Simulation summary

Task: estimate the RPBE//rev-vdW-DF2 result for the reaction HCOOH* → COOH* + H* on Mo(110) precovered with 5.3 Br per nm² (1.12 nm² cell) (remark: the layer rearranges into a higher form than its reference, and a lower one may exist; the barrier may be too high, as the path starts above the reactants' lowest state; the reactant is unbound in this method, so this means little).
Answer: transition-state energy relative to the adsorbed reactant 0.27 eV

Q: What does RPBE//rev-vdW-DF2 give for the elementary step SiF2N(CH3)2* → SiFN(CH3)2* + F* on the Si-terminated (011) surface of MnP-type RhSi (axes b < a < c)?
A: The transition-state energy relative to the adsorbed reactant is 0.68 eV.

Q: What does rev-vdW-DF2 give for SiBrI(a) → SiI(a) + Br(a) on the Si-terminated (112) face of the tetragonal polymorph of WSi2 (remark: this method missed its lab check)?
A: The transition-state energy relative to the adsorbed reactant is 0.25 eV.

Task: estimate the r²SCAN+rVV10//rev-vdW-DF2 result for the SiFI* ⟶ SiF* + I* dissociation on the mixed Ru/Si-terminated (110) facet of RuSi (CsCl type) (remark: the same calculation in rev-vdW-DF2 missed its lab check).
Answer: transition-state energy relative to the adsorbed reactant 0.06 eV

Task: estimate the r²SCAN+rVV10//rev-vdW-DF2 result for CH2OH(a) → CHOH(a) + H(a) on the Al-terminated (100) face of RuAl (remark: the same calculation in rev-vdW-DF2 missed its lab check).
Answer: transition-state energy relative to the adsorbed reactant 2.00 eV

Task: estimate the RPBE//rev-vdW-DF2 result for the reaction Ru(acac)2(CO)* → Ru(acac)(CO)* + acac* on Ru(10-11) (acac: acetylacetonate) (remark: the barrier may be too low, as DFT didn't follow the whole path).
Answer: transition-state energy relative to the adsorbed reactant 0.27 eV

Task: estimate the RPBE//rev-vdW-DF2 result for the loss of one H atom from adsorbed CH2CH to the Rh(111) surface, leaving CH2C* and H*.
Answer: transition-state energy relative to the adsorbed reactant 0.15 eV

Q: What does optB88-vdW//rev-vdW-DF2 give for Mo(CO)6* → Mo(CO)5* + CO* on Si-terminated tetragonal MoSi2(112) (remark: the same calculation in rev-vdW-DF2 missed its lab check)?
A: The transition-state energy relative to the adsorbed reactant is 0.71 eV and the apparent activation energy relative to the gas-phase reactant is 0.07 eV.